DFT results

Crystal	Space group	Method	Colour CIELAB (L*)	Colour CIELAB (a*)	Colour CIELAB (b*)	Colour CIELAB (C*)
BaAuGe3	I4mm	DFT-r2SCAN	79	3	-1	3
orthorhombic La5CoGa2	Pbam	DFT-r2SCAN	80	0.00	-2	2
cubic PrBe13	Fm-3c	DFT-r2SCAN	73	0.00	3	3
orthorhombic Rh3GeBi2	Cmc2_1	DFT-r2SCAN	77	2	1	2
orthorhombic Sr2Pd5Cu5	Pmmm	DFT-r2SCAN	81	0.00	1	1
WAl2	Cmcm	DFT-r2SCAN	73	-1	-3	3
orthorhombic Nb3N	Pnma	DFT-r2SCAN	80	0.00	1	1
monoclinic NaCuCoO4	P2/m	r2SCAN+U	64	-3	18	18
Cu4Au2Al	Cmmm	DFT-r2SCAN	86	3	6	7
tetragonal YSc2Al	P4/mmm	DFT-r2SCAN	79	2	11	11
tetragonal Sc5CoPd4	P4/mmm	DFT-r2SCAN	69	9	7	12
ScHf5C6	C2/m	DFT-r2SCAN	73	1	8	8
orthorhombic LaNiRhIn	Pmma	DFT-r2SCAN	76	4	2	4
monoclinic Cu3Au4Ga2	C2/m	DFT-r2SCAN	84	4	9	10
orthorhombic CaIrZnSn	Cmc2_1	DFT-r2SCAN	76	7	4	8
rhombohedral BiScS2	R-3m	DFT-r2SCAN	68	-8	11	14